First-principles data

r²SCAN+rVV10//rev-vdW-DF2 gives c-[C(CHCH)CHCHCHCH]* + O* → c-[C(CHC)CHCHCHCH]* + OH* on Co(0001) (remark: not checked against measurements; its magnetic state may differ from rev-vdW-DF2's) a reaction energy relative to isolated adsorbed species, without coadsorbate interactions of 0.19 eV.

DLPNO-CCSD(T)/CBS//B3LYP-D4 plus ωB97M-V/SMD solvation with no outer waters predicts that the aqueous equilibrium [Cu(H2O)4]⁺ + C2H3N ⇌ [Cu(C2H3N)(H2O)3]⁺ + H2O (ligand, in any protonation state: acetonitrile) (remark: the same calculation in ωB97M-V/SMD missed its lab check; the method's mean absolute error on like measurements is 9.5 log units) has a log K for binding at 25 °C of 4.8.

r²SCAN-D4//PBE0-D3(BJ) gives the gas-phase reaction SiF3(NHEt) → SiF3 + NHEt (remark: not checked against measurements) a DH_298 (bond dissociation enthalpy) of 436.1 kJ mol⁻¹.

HISS gives oxygen vacancy near the a-Al2O3/a-InGaZnO4 interface (1.6 Å into the amorphous InGaZnO4 from interface 2) (remark: one site in one model; a metastable level in HSE06; the glass itself may hold the carrier; includes a wider rearrangement of the stack; the same calculation in HSE06 missed its lab check) an ε(+1/0) − E_VBM, a-InGaZnO4 of 2.81 eV.

B2GP-PLYP-D3(BJ)//ωB97X-D3(BJ) gives the gas-phase dissociative electron attachment e⁻ + EtOH → CH2CH2OH + H⁻ (parent molecule: ethanol) (remark: not checked against measurements) a thermochemical threshold Eth(0 K) of 3.73 eV.

rev-vdW-DF2 predicts that a vacancy of Hf beside a vacancy of S in free-standing monolayer 1T-HfS2 (remark: not checked against measurements) has a complex binding energy (neutral pair from neutral constituents, energy cost of separating the pair) of 2.65 eV.

r²SCAN + spin-orbit coupling + Boltzmann transport with a constant mean free path predicts that Ta2Se3 in No. 11 (r2SCAN structure, axes b < a < c) (remark: not checked against measurements) has a transverse Lorentz-force magnetoresistance Δρ/ρ (mean over three axes, B × MFP = 100 T nm) of 2.6 %, a transverse Lorentz-force magnetoresistance Δρ/ρ (mean over three axes, B × MFP = 1000 T nm) of 89 %, an ordinary (orbital) longitudinal magnetoresistance averaged over three axes at a field–mean-free-path product of 100 T nm of 1.4 % and an ordinary (orbital) longitudinal magnetoresistance averaged over three axes at a field–mean-free-path product of 1000 T nm of 35 %.

harmonic transition-state theory on RPBE//rev-vdW-DF2 predicts that SiH3CH3(ads) → SiH2CH3(ads) + H(ads) on Si-terminated NiSi2(111) (remark: the reactant is unbound in this method, so this means little) has a log10(k1/s⁻¹), forward step, T = 200 °C of 3.2, a log10(k1/s⁻¹), forward step, T = 300 °C of 4.7 and a log10(k1/s⁻¹), forward step, T = 400 °C of 5.8.

r²SCAN+rVV10 predicts that one Ar atom in Nb2O5 in the amorphous state (at one cell's bottleneck, in a ring of 6 Nb and 6 O atoms, centred 2.04 Å from the nearest atom of the undisturbed glass, closest contact Ar to O 2.71 Å, at the transition state) (remark: a learned potential made the glass; bonds of the glass change) has a rigid-host harmonic ω_max of the guest of 220 cm-1 and a 2nd highest harmonic frequency of the guest (host atoms fixed) of 200 cm-1.

LAK with a full core hole on r²SCAN geometries predicts that an O atom (neighbours Ga at 1.82 Å (which has 4 O), Ga at 1.84 Å (4 O), Zn at 2.25 Å (5 O), Zn at 2.41 Å (5 O)) in amorphous In-Ga-Zn oxide (In:Ga:Zn = 1:3:2) (defect-free, quenched sample 2, 1 eV broadening, energy scale calibrated to ZnO's measured peak) (remark: not checked against measurements; a learned potential made the glass) has a σ_peak (O K-edge absorption, 1st of 3 peaks) of 1.46 Mb, a σ_peak (O K-edge, 2nd of 3 peaks) of 0.90 Mb and a σ_peak (O K-edge XAS, peak 3 of 3) of 0.45 Mb.

PBE0-D3(BJ)//ωB97X-D3(BJ) gives the gas-phase dissociative electron attachment e⁻ + AlH2(NEt2) → AlH(NEt2) + H⁻ (remark: not checked against measurements) a thermochemical threshold Eth(0 K) of 2.83 eV.

rev-vdW-DF2 gives SiF4 adsorbed on the (110) facet of Mo3Si with Si as the terminating layer (remark: this method missed its lab check on binding energies) a harmonic Gibbs free energy of adsorption at 10 Pa and 200 °C of 0.86 eV, a harmonic Gibbs free energy of adsorption at 10 Pa and 300 °C of 1.07 eV and a harmonic Gibbs free energy of adsorption at 10 Pa and 400 °C of 1.27 eV.

B2GP-PLYP-D3(BJ)//ωB97X-D3(BJ) gives the gas-phase dissociative ionization e⁻ + NEt → H2CN⁺ (rearranged) + CH3 + 2 e⁻ (parent molecule: ethylnitrene) (remark: not checked against measurements) a thermochemical threshold Eth(0 K) of 8.25 eV.

transition-state theory on optB88-vdW//r²SCAN+rVV10 predicts that the reaction O-H* + B2H6 → O-B2H5* + H2 on amorphous Al2O3 with 7.2 OH per nm² (1.11 nm² cell, gas at 10 Pa) (remark: r2SCAN+rVV10 missed its lab check on sticking probabilities; a higher saddle may lie on the way; includes a surface proton's move; one patch of a glass that a learned potential made; other bonds change too; the slab has a lower form) has an activation energy of the reaction from the adsorbed state, from the local Arrhenius slope at 250 °C of 0.61 eV and a log10 of the surface reaction rate constant relative to the adsorbed state, k in s⁻¹, T = 250 °C of 5.9.

HSE06+rVV10 on r²SCAN+rVV10 geometries gives V adatom on a free-standing 1T-PtSe2 monolayer with a nearest-neighbour Se divacancy across the layer, one vacancy in the top and one in the bottom face (remark: the same calculation in r2SCAN+rVV10 missed its lab check; may not be converged) a penetration transition-state energy vs. free atom of -4.27 eV and an energy at the through-sheet saddle point with respect to an adatom on the defect-free sheet of -1.57 eV.

B2GP-PLYP-D3(BJ)//ωB97X-D3(BJ) gives the gas-phase dissociative ionization e⁻ + SiO(OH) → SiO⁺ + OH + 2 e⁻ (remark: not checked against measurements) a thermochemical threshold Eth(0 K) of 14.22 eV.

r²SCAN-D4//ωB97X-D3(BJ) gives gaseous SeOCl (name: chlorooxoselenium) (remark: not checked against measurements; a ground state's spin is unsure) a VDE (anion) of 3.96 eV.

PBE0-D3(BJ)//ωB97X-D3(BJ) gives gaseous Nb(O)Me (name: methyloxoniobium) (remark: the singlet is spin-contaminated, so the true gap is probably about twice this) an E(singlet) − E(triplet) of 0.29 eV.

r²SCAN+rVV10 gives the reaction SiH2CH3* + H* → SiH2* + CH4(g) (elimination from an adsorbed fragment; the group's CH3 leaves with the other site's H) at two bonded surface atoms (Si-SiH2CH3 and Si-H) on otherwise hydrogen-covered (110) surface of silicon (1.25 nm² cell) (remark: its k-points omit Γ, so the gap may be too wide) a highest occupied level of the slab relative to the vacuum level before the reaction of -5.13 eV and an E_LUMO of the slab vs. vacuum (before the step) of -3.07 eV.

DFT-LDA predicts that polar orthorhombic (Pca21) Hf0.5Zr0.5O2 with Nb on 12.5% of the cation sites and N on 6.25% of the anion sites (stress-free, one quasi-random Hf14Zr14Nb4O60N4 cell) (remark: not checked against measurements) has an ε∞ (mean) of 5.85.

r2SCAN meta-GGA gives wurtzite GaN doped with 8.33% Sc on the cation sites ((0001) film at -3% biaxial strain, one quasi-random Ga44Sc4N48 cell) (remark: not checked against measurements) an open-circuit longitudinal sound velocity along the c axis of 8.31 km/s.

HSE06 (partly with r²SCAN force constants) + T-matrix and Boltzmann transport predicts that the point defect Mo_Ga in α-gallium sesquioxide (charge +3, no free-carrier scattering, 1e20 defects/cm³, 300 K, relaxation-time approximation) (remark: the same calculation in r2SCAN missed its lab check on dopants that give free carriers; the defect's scattering is probably a little low; the change in the bonds probably reaches beyond the atoms calculated) has a vibrational frequency below which modes carry 50% of the phonon heat flux of 2.4 THz and a phonon mean free path Λ corresponding to a normalized cumulative thermal conductivity of 50% of 57 nm.

r2SCAN meta-GGA gives an excess Na atom in non-crystalline La2O3 (Fermi level at mid-gap) (remark: not checked against measurements; a learned potential made the glass) a preferred charge state of 1 e.

ωB97X-D3(BJ) gives gaseous ZrF4(NCMe)⁻ (doublet, anion of: (acetonitrile)tetrafluorozirconium) a largest angle subtended at Zr by F and N of 173 °.